Calculated properties

According to HSE06, N on O's site next to Sr on Zr's site in monoclinic ZrO2 (space group P21/c) (charge +2, spin 1/2, on the O site with 3 Zr at a mean 2.09 Å, about C1 symmetry, nucleus: Zr with 7 O at 2.01 to 2.32 Å and 1 N at 2.63 Å, 2.63 Å from the atom with the most spin) (remark: the isotropic part lacks core polarization) has an axial hyperfine parameter b of ⁹¹Zr (defined by A∥ = a + 2b) of -1.04 MHz.